Calculated properties

crystal  case  functional  remark  gallium 2p core-level binding energy minus its mean value in the film without defects [eV]
amorphous InGaZnO4 of low density (4.75 g/cm³)  Ga atom (neighbours O at 1.79, 1.83 and 1.88 Å; H at 1.57 Å; nearest metal Ga at 3.00 Å; 1.57 Å from the defect) at interstitial H (charge -1; as H on metal; nearest metals Ga at 1.6 Å, In at 2.3 Å, Zn at 2.7 Å, Ga at 3.0 Å and Ga at 3.0 Å)  r²SCAN ΔSCF  not checked against measurements; a learned potential made the glass; usually not the lowest form at this charge; includes a lasting rearrangement of the glass; without the cell's charged background, about 0.2 eV higher per unit of positive charge  -0.51